Simulation summary

Formula; Symmetry; System; Functional; Remark; Result
B20 PtAl; #198; substitutional Cr on the Pt site, 1 in 32; DFT-r2SCAN; -; "near-Fermi-level density of states (DOS, window half-width ≈ 0.4 eV) 0.167 states/eV per atom; near-E_F spin polarization 1.35 %; total spin magnetic moment of the cell 4.703 μB; maximum atom-resolved spin moment 3.663 μB"
HfPdCuIn; #216; -; DFT-PBEsol; -; near-Fermi-level density of states (DOS, window half-width ≈ 0.4 eV) 0.399 states/eV per atom
ZrMoCN; #143; -; HSE12s; -; near-Fermi-level density of states (DOS, window half-width ≈ 0.4 eV) 0.367 states/eV per atom
SrScSb; I4/mmm; -; DFT-r2SCAN; -; near-Fermi-level density of states (DOS, window half-width ≈ 0.4 eV) 1.014 states/eV per atom
NiAs-type IrSn; P63/mmc; -; PBEsol+SOC; -; near-Fermi-level density of states (DOS, window half-width ≈ 0.4 eV) 0.488 states/eV per atom
TiTaNbMo6; #42; -; r2SCAN+SOC; -; near-Fermi-level density of states (DOS, window half-width ≈ 0.4 eV) 0.684 states/eV per atom
Zr4Ti2NbN7; R-3m; Sc substituting for Zr (site 2 of 2), 8.33% Sc; DFT-HSE06; -; near-Fermi-level density of states (DOS, window half-width ≈ 0.4 eV) 0.288 states/eV per atom
FeIr4Al3; #123; neutral Fe-on-Al antisite defect (site 3 of 3), 32-atom cell; DFT-HSE06; -; "near-Fermi-level density of states (DOS, window half-width ≈ 0.4 eV) 0.369 states/eV per atom; near-E_F spin polarization -23.64 %; total spin magnetic moment of the cell 24.95 μB; maximum atom-resolved spin moment 3.727 μB"
Co6PdNi; #156; substitutional Cu on the Co site (site 5 of 6), 16.7% Cu; r2SCAN+rVV10; -; "near-Fermi-level density of states (DOS, window half-width ≈ 0.4 eV) 0.789 states/eV per atom; near-E_F spin polarization -63.77 %; total spin magnetic moment of the cell 10.25 μB; maximum atom-resolved spin moment 2.061 μB"
Mn3Pt12Sn; #123; neutral Pt vacancy (site 3 of 5), 32-atom cell; TASK; -; "near-Fermi-level density of states (DOS, window half-width ≈ 0.4 eV) 0.625 states/eV per atom; near-E_F spin polarization 10.39 %; total spin magnetic moment of the cell 27.8 μB; maximum atom-resolved spin moment 4.260 μB"
AuAg14Bi; Amm2; neutral Ag vacancy (site 1 of 7), 32-atom cell; DFT-HSE06; -; near-Fermi-level density of states (DOS, window half-width ≈ 0.4 eV) 0.260 states/eV per atom
TiTa2VC3; #160; substitutional B on the C site (next to 3 Ta and 3 V), 1 in 12; DFT-HSE06; doubtful: the average over energy may be far from the value at the Fermi level itself, and can even change the other way; near-Fermi-level density of states (DOS, window half-width ≈ 0.4 eV) 0.405 states/eV per atom
Nb7Au; #123; neutral Au vacancy, 32-atom cell; r2SCAN+rVV10; -; near-Fermi-level density of states (DOS, window half-width ≈ 0.4 eV) 0.920 states/eV per atom
Mg2PtAg2Pd; #6; -; SCAN+rVV10; -; near-Fermi-level density of states (DOS, window half-width ≈ 0.4 eV) 0.291 states/eV per atom
LaPtSb; #186; -; DFT-PBEsol; -; near-Fermi-level density of states (DOS, window half-width ≈ 0.4 eV) 0.373 states/eV per atom
Hf2NbTe6; -; neutral Te vacancy (next to 3 Hf) in a sheet, 27-atom cell; r2SCAN+D3(BJ)-ATM; -; near-Fermi-level density of states (DOS, window half-width ≈ 0.4 eV) 0.361 states/eV per atom
V2Ir9Zn; P4/mmm; Ga substituting for Zn, 1 in 4; DFT-HSE06; -; near-Fermi-level density of states (DOS, window half-width ≈ 0.4 eV) 0.524 states/eV per atom
V2TiMoS8; #25; substitutional P on the S site (next to 2 Mo and 1 V), 6.25% P; DFT-r2SCAN; -; "near-Fermi-level density of states (DOS, window half-width ≈ 0.4 eV) 0.399 states/eV per atom; near-E_F spin polarization 17.97 %; total spin magnetic moment of the cell 3.977 μB; maximum atom-resolved spin moment 0.944 μB"
Mn5Si3-type Zr5Si3; P63/mcm; Bi substituting for Zr (8-fold site), 3.33% Bi; vdW-DF3-opt1; -; near-Fermi-level density of states (DOS, window half-width ≈ 0.4 eV) 0.586 states/eV per atom
Cu3Ga8Ge4; C2; -; r2SCAN+rVV10; -; "near-Fermi-level density of states (DOS, window half-width ≈ 0.4 eV) 0.270 states/eV per atom; energy of mixing ΔE_mix (reference states: CuGe4 and CuGa4, both in space group P3121) -44.87 meV per atom"
Sr19YAg8Zn4; #8; -; optPBE-vdW; -; near-Fermi-level density of states (DOS, window half-width ≈ 0.4 eV) 0.859 states/eV per atom
TiIrCuAl6; #99; neutral Ti-on-Ir antisite defect, 36-atom cell; DFT (LDA); -; near-Fermi-level density of states (DOS, window half-width ≈ 0.4 eV) 0.473 states/eV per atom
Ti3SiO; #63; -; vdW-DF3-opt2; -; near-Fermi-level density of states (DOS, window half-width ≈ 0.4 eV) 0.524 states/eV per atom
InBiO2; #166; substitutional Cd on the In site, 1 in 7; DFT-PBEsol; -; near-Fermi-level density of states (DOS, window half-width ≈ 0.4 eV) 0.142 states/eV per atom
Au12AgIn3; #38; neutral In-on-Au antisite defect (site 2 of 6), 32-atom cell; r2SCAN-L; -; near-Fermi-level density of states (DOS, window half-width ≈ 0.4 eV) 0.299 states/eV per atom
Zr2V3W; R-3m; -; DFT-HSE06; -; near-Fermi-level density of states (DOS, window half-width ≈ 0.4 eV) 1.126 states/eV per atom
CsCl-type RhAl; -; substitutional Pt on the Rh site, 1 in 16; DFT-HSE06; -; near-Fermi-level density of states (DOS, window half-width ≈ 0.4 eV) 0.252 states/eV per atom
VNbW2O10; #99; neutral O vacancy (next to 1 Nb and 1 W), 28-atom cell; DFT-PBEsol; doubtful: the moment doesn't fit the electron count, so bands are partly filled on this k-mesh; "near-Fermi-level density of states (DOS, window half-width ≈ 0.4 eV) 0.243 states/eV per atom; near-E_F spin polarization 4.90 %; total spin magnetic moment of the cell 1.571 μB; maximum atom-resolved spin moment 0.488 μB"
Hf5NbN6; P-6m2; -; MS-PBEl; -; near-Fermi-level density of states (DOS, window half-width ≈ 0.4 eV) 0.256 states/eV per atom
HfTi2Ge2; #127; neutral Hf vacancy, 30-atom cell; mBEEF; -; near-Fermi-level density of states (DOS, window half-width ≈ 0.4 eV) 0.715 states/eV per atom
Ag2V3S6Te; P-62m; N substituting for S (4-fold site), 5.56% N; revTPSS; -; near-Fermi-level density of states (DOS, window half-width ≈ 0.4 eV) 0.413 states/eV per atom
L12 CrPt3; -; substitutional Ca on the Cr site, 1 in 8; DFT-r2SCAN; -; "near-Fermi-level density of states (DOS, window half-width ≈ 0.4 eV) 1.105 states/eV per atom; near-E_F spin polarization 43.80 %; maximum atom-resolved spin moment 3.212 μB"